First-principles data

1. monoclinic HfSnPt2S8 (P2/m, No. 10): rSCAN (remark: doubtful: it includes the strain energy of another functional's geometry) energy of formation -0.8 eV per atom
2. monoclinic Y2S2Se (C2/m, No. 12): SOGGA11 energy of formation -2.0 eV per atom
3. triclinic LiBaSbICl5 (P1, No. 1): SCAN (remark: doubtful: it includes the strain energy of another functional's geometry) energy of formation -1.8 eV per atom
4. trigonal BaLa2Se3 (P-3m1, No. 164): OFR2 (remark: doubtful: the cell isn't fully relaxed) energy of formation -2.2 eV per atom
5. tetragonal CuScTe2 (P-4m2, No. 115): RPA@r2SCAN (remark: doubtful: it includes the strain energy of another functional's geometry) energy of formation -0.8 eV per atom
6. rhombohedral Ge3Sn4C3 (R3m, No. 160): r2SCAN energy of formation 0.6 eV per atom
7. tetragonal CoNi3 (I4/mmm, No. 139): PBEsol energy of formation 0.0 eV per atom
8. rhombohedral KBiSSe (R3m, No. 160), ordered R3m structure with 50% unlike-atom pairs: r2SCAN energy of formation -0.9 eV per atom
9. Pb2IrO4 (I4/mmm): HSE06 (remark: doubtful: it includes the strain energy of another functional's geometry) energy of formation -0.7 eV per atom
10. orthorhombic Cu2CdHfSe2Te2 (Fmm2, No. 42): PBEsol energy of formation -0.4 eV per atom
11. hexagonal ZrFe6Ge4Si2 (P6/mmm, No. 191): LDA (remark: doubtful: it includes the strain energy of another functional's geometry) energy of formation -0.5 eV per atom
12. monoclinic LaV4Cu3O12 (C2/m, No. 12): PBE+U energy of formation -2.2 eV per atom